First-principles data

We ran HSE06 on HgC4F6 (P-1) and found that its calculated E_gap is 5.0 eV. We ran HSE06 on YRb3Cl6 (P21/c) and found that its calculated smallest direct band-gap energy E_g,dir is 6.64 eV, its mass density is 2.64 g cm⁻³ and its formation energy ΔE_cp relative to the most competing phases is -21 meV per atom. When MnZnS2 (P3m1) is calculated with r2SCAN+rVV10, the mass density is 3.78 g cm⁻³, the formation energy ΔE_cp relative to the most competing phases is 18 meV per atom and the crystal binding energy relative to isolated atoms is 3.85 eV atom⁻¹. We ran HSE06 on Pt2TlSe3 (R-3m) and found that its calculated smallest direct band-gap energy E_g,dir is 1.49 eV. We ran r²SCAN on Zr4CSb2 (I4/mmm) and found that its formation energy from the elements is -0.7 eV atom⁻¹. We ran r²SCAN on LiLa2NiO5 (Cmcm) and found that its mean atomic volume is 12 A^3/atom. When NbIn8S (P-3m1) is calculated with r²SCAN, the mass density is 6.99 g cm⁻³, the crystal binding energy relative to isolated atoms is 3.04 eV atom⁻¹ and the N(E_F) is 0.47 per eV per atom. We ran r2SCAN+U on Fe2YNaO6 (P21) and found that its mean atomic volume is 11 A^3/atom. When Pd2V (Immm) is calculated with PBE, the shear elastic modulus is 78 GPa and the Young's modulus is 207 GPa. We ran r²SCAN on GaCu4NaO4 (I41/a) and found that its mass density is 4.05 g cm⁻³, its formation energy ΔE_cp relative to the most competing phases is 151 meV per atom and its crystal binding energy relative to isolated atoms is 4.06 eV atom⁻¹. When VMnNiO5 (C2/c) is calculated with PBE+U, the formation energy from the elements is -2.0 eV atom⁻¹. We ran r²SCAN on Bi3Zn4Na (R-3m) and found that its formation energy from the elements is 0.0 eV atom⁻¹. We ran r²SCAN on CdZnS2 (Pmc21) and found that its r2SCAN electronic dielectric constant is 5.43. We ran r²SCAN on ZrAg7F15 (Cm) and found that its largest local moment is 0.52 μB and its magnetisation μ_0M is 0.00 T. When AlEuLiH6 (F-43m) is calculated with r²SCAN, the largest local moment is 6.76 μB, the magnetisation μ_0M is 0.85 T and the E(lowest non-FM order) − E(FM) is 7 meV per magnetic atom. When SnRu2Pa2 (P4/mbm) (compare: mixture) is calculated with RPBE, the GGA-RPBE atomic volume is 21.24 A^3/atom and the RPBE enthalpy of formation ΔH_f at 0 K is -0.585 eV atom⁻¹. We ran r2SCAN+U on AgWF8 (P4/nmm) and found that its calculated E_gap is 0.4 eV. We ran a fit to the RPA's screening (on r2SCAN's bands) on SrI2-type CaCl2 and found that its range-separation parameter is 1.31 Å⁻¹. When (H3O)Na3(SO4)2·H2O (P1) is calculated with r²SCAN, the mass density is 2.28 g cm⁻³, the formation energy ΔE_cp relative to the most competing phases is 29 meV per atom and the crystal binding energy relative to isolated atoms is 4.00 eV atom⁻¹. We ran r²SCAN on Cd2BiTlO6 (R3) and found that its magnetization M is 0.0 μB/atom. We ran r²SCAN on Hg2GeSe4 (I-4) and found that its mass density is 6.89 g cm⁻³, its formation energy ΔE_cp relative to the most competing phases is -9 meV per atom and its crystal binding energy relative to isolated atoms is 2.43 eV atom⁻¹. As measured, it has a density of 7.231 g/cm³ (low-temperature tetragonal, calculated from lattice parameters, X-ray). When OsSbSe (P21/c) is calculated with r²SCAN, the mass density is 10.73 g cm⁻³, the formation energy ΔE_cp relative to the most competing phases is -71 meV per atom and the crystal binding energy relative to isolated atoms is 4.64 eV atom⁻¹. In the lab, it shows a density of 10.89 g/cm³ (arsenopyrite type, 298 K, X-ray density). When Mg5Ni3Ga2 (Cmcm) (no spin) is calculated with r²SCAN, the calculated E_gap is 0.0 eV. We ran r2SCAN+U fit to orders on CoF3 (I4/mcm) (transition: Néel) and found that its Curie-Weiss temperature from energy mapping is -885 K, its width of the magnon spectrum from mapping the energies of magnetic orders onto a spin model is 103 meV and its spin-wave velocity v_sw from exchange constants fitted to different magnetic orders is 33.4 km s⁻¹.